DFT results

Within PET-OMAD-S (machine-learned potential), ScLa$_{2}$Si$_{2}$ [Immm, #71] (remark: without LO-TO splitting) is found to have a highest phonon wavenumber at q = 0 (without LO–TO splitting) of 332 1/cm.
Within GGA-PBEsol, TiCdAg$_{2}$Te$_{4}$ [I-42m, #121] (remark: without LO-TO splitting) is found to have a highest phonon wavenumber at q = 0 (without LO–TO splitting) of 273 1/cm.
BaSrZnMoO6 [F-43m] was studied in r²SCAN (remark: without LO-TO splitting), where its highest phonon wavenumber at q = 0 (without LO–TO splitting) equals 807 1/cm.
MoSi2-type PdZr$_{2}$ [I4/mmm, #139] (+4.5% shear deformation between [110] and [001]) was studied in GGA-PBEsol (remark: without LO-TO splitting), where its highest phonon wavenumber at q = 0 (without LO–TO splitting) equals 230 1/cm.
MgRhCu2 [I-4m2] was studied in GGA-PBEsol (remark: without LO-TO splitting), where its highest phonon wavenumber at q = 0 (without LO–TO splitting) equals 326 1/cm.
Within GGA-PBEsol, ordered W$_{0.75}$Mo$_{0.25}$N [P-6m2, #187] (remark: without LO-TO splitting) is found to have a highest phonon wavenumber at q = 0 (without LO–TO splitting) of 586 1/cm.
Within r²SCAN, Y$_{2}$Ge$_{2}$O$_{7}$ [C2/m, #12] (under biaxial strain of +1% in the (001) plane) (remark: without LO-TO splitting) is found to have a highest phonon wavenumber at q = 0 (without LO–TO splitting) of 952 1/cm.
Within GGA-PBEsol, CdHfAs2 [R-3m] (on the lattice of MgHfAs2) (remark: without LO-TO splitting) is found to have a highest phonon wavenumber at q = 0 (without LO–TO splitting) of 203 1/cm.
Within PET-OMAD-S (machine-learned potential), BaS3 [Cmcm] (remark: without LO-TO splitting) is found to have a highest phonon wavenumber at q = 0 (without LO–TO splitting) of 481 1/cm.
Within MACE-MPA-0 (machine-learned potential), VSe [P6$_{3}$/mmc, #194] (+2% [0001] uniaxial strain, lateral dimensions fixed) (remark: not the ground state; without LO-TO splitting) is found to have a highest phonon wavenumber at q = 0 (without LO–TO splitting) of 197 1/cm.
In3AsS3 [Cm] (+3% uniaxial strain along [001]) was studied in MACE-MPA-0+D3(BJ) (machine-learned potential) (remark: without LO-TO splitting), where its highest phonon wavenumber at q = 0 (without LO–TO splitting) equals 328 1/cm.
Within PET-OMat-S (machine-learned potential), GaPt$_{2}$CaGe [I4mm, #107] (remark: without LO-TO splitting) is found to have a highest phonon wavenumber at q = 0 (without LO–TO splitting) of 249 1/cm.
Within GGA-PBEsol, ScLaRb$_{2}$S$_{4}$ [P-3m1, #164] (in the Rb$_{2}$YScS$_{4}$ lattice) (remark: without LO-TO splitting) is found to have a highest phonon wavenumber at q = 0 (without LO–TO splitting) of 334 1/cm.
Within r²SCAN, In$_{2}$Sc$_{4}$AsTe [Cmmm, #65] (remark: without LO-TO splitting) is found to have a highest phonon wavenumber at q = 0 (without LO–TO splitting) of 233 1/cm.
MgCs$_{2}$Cl$_{4}$ [I4/mmm, #139] was studied in GGA-PBEsol (remark: without LO-TO splitting), where its highest phonon wavenumber at q = 0 (without LO–TO splitting) equals 274 1/cm.
Within HISS, L12 ZrAl3 [Pm-3m] (at 6 GPa) (remark: without LO-TO splitting) is found to have a highest phonon wavenumber at q = 0 (without LO–TO splitting) of 366 1/cm.